Calculations on gaseous SiMe(OH)2 (name: dihydroxo(methyl)silicon) with ωB97M-V//ωB97X-D3(BJ) yield a Si 3p character of the orbital vacated on vertical ionization of 41 %, a Si 3s character of the orbital vacated on vertical ionization of 21 %, an O 2p character of the orbital vacated on vertical ionization of 18 %, a C 2p character of the orbital vacated on vertical ionization of 7 %, a proportion of the orbital losing an electron on vertical ionization that is not described by the free atoms' occupied shells of 7 % and a root-mean-square (RMS) radius of the orbital from which the electron is removed in vertical ionization of 1.7 Å.

With r²SCAN+rVV10, we obtain for a hydrogen interstitial defect (H(i)) in ZnTe (space group F-43m) a H–Te nearest-neighbour bond length for charge +1 of 1.70 Å and a H–Zn nearest-neighbour bond length for charge -1 of 1.69 Å.

Calculations on a niobium substitutional on silicon (Nb(Si)) in beta-Si3N4 (charge +1, no free-carrier scattering, 1e20 defects/cm³, averaged over directions) with HSE06 (partly with r²SCAN force constants) + T-matrix and Boltzmann transport (remark: the same calculation in r2SCAN missed its lab check on dopants that give free carriers; may not be converged in the phonon mesh; this method makes the pure crystal's conductivity far too high) yield a lattice thermal conductivity κL at room temperature in the mass-only approximation for defect scattering of 102 W/mK.

With HSE06, we obtain for a native gallium interstitial (Ga(i)) in 3C-GaP (charge 0, spin 1/2, about Cs symmetry, nucleus: Ga with 3 P at 2.30 to 2.43 Å and 1 Ga at 2.67 Å, part of the defect and with the most spin) (remark: this charge is never the stable one; the state is in doubt) a ∫(ρ↑ − ρ↓) dV over the atom's Voronoi cell of 0.359 electrons, a s contribution to the site's PAW-sphere spin magnetisation of 0.112 electrons, a l = 1 component of the spin population in the atom's PAW sphere of 0.193 electrons and a d-orbital spin population in the atom's PAW sphere of 0.005 electrons.

Calculations on the gas-phase reaction Si(CH3)3(NHSi(CH3)3) + Si(OH)(CH3)(OSiH3)2 → Si(CH3)(OSiH3)2(OSi(CH3)3) + Si(CH3)3(NH2) (second reactant: a molecular model of a silanol beside a methyl; surface modeled: a low-k organosilicate) with ωB97M-V//ωB97X-D3(BJ) (remark: not checked against measurements) yield an enthalpy barrier at 298 K with respect to the free reactants on the singlet potential energy surface of 57.5 kJ/mol.

Calculations on SiI3OH on tetragonal WSi2(112) with Si termination with r²SCAN+rVV10//rev-vdW-DF2 (remark: the same calculation in rev-vdW-DF2 missed its lab check on binding energies) yield a free energy of adsorption with harmonic vibrational contributions at 200 °C and 10 Pa of 0.53 eV, a free energy of adsorption with harmonic vibrational contributions at 300 °C and 10 Pa of 0.82 eV and a free energy of adsorption with harmonic vibrational contributions at 400 °C and 10 Pa of 1.10 eV.

With transition-state theory on HSE06-D3(BJ)//r²SCAN+rVV10, we obtain for the reaction O-H* + Hf(MeCp)2Me2 → O-Hf(MeCp)2Me* + CH4 (Hf(MeCp)2Me2 = dimethylbis(methylcyclopentadienyl)hafnium) on amorphous HfO2 surface bearing 6.7 OH groups per nm² (1.19 nm² cell, gas at 10 Pa) (remark: not checked against measurements; one patch of a glass that a learned potential made) an Arrhenius desorption energy E_des of the gaseous product, T = 250 °C of 0.20 eV and a log10 of the rate coefficient for desorption of the gaseous product in s⁻¹ at 250 °C of 10.9.

Calculations on the reaction IrO(hfac)* → Ir(hfac)* + O* on Ir(111) (hfac: hexafluoroacetylacetonate) with optB88-vdW//rev-vdW-DF2 (remark: the same calculation in rev-vdW-DF2 missed its lab check) yield a forward activation barrier from the adsorbed reactant of 0.63 eV.

Calculations on the gas-phase reaction SiH3OC(CF3)(CHC(CF3)(O)) → SiHOC(CF3)(CHC(CF3)(O)) + H2 with transition-state theory on ωB97M-V with Lindemann falloff (remark: this method missed its lab check on main-group rates) yield a log10 of the pressure-dependent rate constant in s⁻¹ at 300 °C and 100 Pa of N2 of -10.6.

Calculations on the gas-phase ion-pair formation e⁻ + FeCpEt(CO) → FeCp(CO)⁺ + C2H5⁻ + e⁻ with B2GP-PLYP-D3(BJ)//ωB97X-D3(BJ) (remark: not checked against measurements; a ground state's spin is unsure) yield a reaction threshold energy from thermochemistry at 0 K of 9.77 eV.

With PW6B95-D3(BJ)//ωB97X-D3(BJ), we obtain for the metathesis reaction HfI4 + SiH2Cl2 → HfClI3 + SiH2ClI in the gas phase (remark: not checked against measurements) an enthalpy of reaction at 298 K of 3.1 kJ/mol.

Calculations on a rearranged form of bare β-Ga2O3(010), after replacing 7.3 O per nm² by 2 F each (1.37 nm² cell) with rev-vdW-DF2//r²SCAN+rVV10 (remark: a rebuilt layer, which a real surface needn't reach) yield an E_vac(modified) − E_vac(unmodified), each relative to the potential deep in the slab of 0.39 eV.

Calculations on a T-phase (P42/nmc) ZrO2 (101) film with 5 layers of metal ions and vacuum on both sides (indexed on a 3.6 × 3.6 × 5.2 Å cell, with 1 H2O taken up on each face per 45 Å² cell) with PBEsol on r²SCAN+rVV10 geometries (remark: the same calculation in r2SCAN+rVV10 missed its lab check) yield a surface energy γ (mean of both faces, relative to the crystal and free H2O at 0 K) of 0.63 J/m² and a binding energy per adsorbed H2O relative to the pristine film (negative for favorable binding) of -1.594 eV.

Calculations on a C atom (bonded to 2 H and 2 C) of intact adsorbed 3-hexyne on bare Ru(0001) (coverage 0.99 per nm²) with r²SCAN ΔSCF on r²SCAN+rVV10 geometries (remark: not checked against measurements) yield a core-level C 1s binding-energy shift (relative to C bonded to 2 H and 2 C in gaseous hexyne, after adding the adsorbate-free surface's work function) of -1.60 eV, an initial-state part of the C 1s shift (relative to C bonded to 2 H and 2 C in gaseous hexyne, after adding the adsorbate-free surface's work function) of 0.84 eV and a final-state (screening) part of the C 1s shift (relative to C bonded to 2 H and 2 C in gaseous hexyne, after adding the adsorbate-free surface's work function) of -2.44 eV.

Calculations on Cd_In at the ISF on the (111) plane in InSb (space group F-43m) (charge -1, relative to its site in the bulk on the polar fault's lower-energy side) with PBEsol on rescaled r²SCAN geometries (VASP) (remark: not checked against measurements; uncertain by about 0.005 eV from the potential step across the fault) yield a site energy ΔE in a hexagonal (h) stacking environment, 0.5 Å from the centre of the planar defect towards the cation-terminated face of 0.016 eV and a segregation energy E_seg (negative if favourable) in locally hexagonal stacking, 3.3 Å from the fault centre on the anion-face side of 0.001 eV.

With r²SCAN-D4//PBE0-D3(BJ), we obtain for the gas-phase reaction MgMe2 + NH3 → MgMe(NH2) + CH4 (remark: not checked against measurements) a reaction enthalpy at 298 K of -77.7 kJ/mol.

Calculations on the gas-phase reaction Hf(CH3)2Cp2 + HOSiH2OSiH2OH → Hf(OSiH2OSiH2OH)(CH3)2Cp + CpH (second reactant: a molecular model of a pair of neighbouring silanols; surface modeled: silica) with r²SCAN-D4//ωB97X-D3(BJ) (remark: not checked against measurements; the new group bends back onto the metal, which a surface may not allow) yield an enthalpy of reaction at 298 K of -24.7 kJ/mol.

With r2SCAN, we obtain for W on Pd's site in amorphous Pd80Si20 (mean over sites) (remark: a learned potential made the glass) an electrons lost by W according to Bader charge analysis of 0.94 e, a volume of the Bader basin of W of 14.5 Å^3, a μ(W) of 0.0 μB and a nearest-neighbor distance of W of 2.52 Å.

With CCSD(T)//ωB97M-V, we obtain for the gas-phase reaction In(OEt) → InH + MeCHO (remark: not checked against measurements; the saddle lies below the separated products) a Δ‡H at 298 K (one step) of 133.2 kJ/mol.

Calculations on breakdown of CHCO already adsorbed on molybdenum (321) into CH* and CO* with harmonic transition-state theory on r²SCAN+rVV10//rev-vdW-DF2 (remark: the same calculation in rev-vdW-DF2 missed its lab check on barriers; the saddle has no imaginary mode on a rigid slab) yield a log10 kf(200 °C) in s⁻¹ of 4.0, a log10 kf(300 °C) in s⁻¹ of 5.7, a log10 kf(400 °C) in s⁻¹ of 6.8 and a common logarithm of the rate constant of the back reaction in s⁻¹ per site, at 300 °C and unit coverages of 3.6.

With harmonic transition-state theory on optB88-vdW//rev-vdW-DF2, we obtain for the reaction AlH3F* → AlH3* + F* on Al/Rh-terminated RhAl(110) (remark: the same calculation in rev-vdW-DF2 missed its lab check on barriers) a log10 kf(200 °C) in s⁻¹ of 0.5, a log10 kf(300 °C) in s⁻¹ of 2.8, a log10 kf(400 °C) in s⁻¹ of 4.4 and a common logarithm of the rate constant of the back reaction in s⁻¹ per site, at 300 °C and unit coverages of 9.8.

With transition-state theory on ωB97M-V//PBE0-D3(BJ), we obtain for the gas-phase reaction Nb(NEt2)5 → NbH(NEt2)4 + EtN=CHMe (remark: not checked against measurements) a log10(k∞/s⁻¹) at 200 °C of -2.5, a log10(k∞/s⁻¹) at 300 °C of 0.3 and a log10(k∞/s⁻¹) at 400 °C of 2.2.

With r2SCAN, we obtain for a hafnium substitutional on aluminum (Hf(Al)) in CuAl2 (space group I4/mcm) a Hf magnetic moment of 0.0 μB, a relaxation volume ΔV_rel of 6.1 Å^3, a d_min(Hf-Cu) of 2.75 Å and a d_min(Hf-Al) of 2.80 Å.

With harmonic transition-state theory on optB88-vdW//rev-vdW-DF2, we obtain for the dissociation step *CCCC → *CCC + *C on the (100) facet of CoSi terminated by both Co and Si (remark: the same calculation in rev-vdW-DF2 missed its lab check on barriers; the surface itself rearranges) a log10 kf(200 °C) in s⁻¹ of 1.7, a log10 kf(300 °C) in s⁻¹ of 3.5, a log10 kf(400 °C) in s⁻¹ of 4.8 and a common logarithm of the rate constant of the back reaction in s⁻¹ per site, at 300 °C and unit coverages of 7.9.